DFT results

When Sc4In3N7 (space group R-3m) (ordered R-3m structure with 29% unlike-atom pairs) is calculated with PBEsol, the E_rel (reference: R-3m ordering, 14% unlike pairs) is 8.319 meV atom⁻¹.